crystal  case  functional  remark  log10 of the forward rate coefficient in s⁻¹ at 200 °C  log10 of the forward rate coefficient in s⁻¹ at 300 °C  log10 of the forward rate coefficient in s⁻¹ at 400 °C  log10 of the reverse rate coefficient in s⁻¹ per surface site at 300 °C, for unit coverages of the reacting species
reaction Ru(Me-amd)2(CO)* → Ru(Me-amd)(CO)* + Me-amd* on Ru(0001)  Me-amd: N,N'-dimethylacetamidinate  harmonic transition-state theory on RPBE//rev-vdW-DF2  -  13.0  13.1  13.1  1.2
surface reaction C2H5_ads → CH3CH_ads + H_ads on single-crystal Mo(111)  -  harmonic transition-state theory on rev-vdW-DF2  this method missed its lab check on barriers  6.6  7.7  8.5  5.9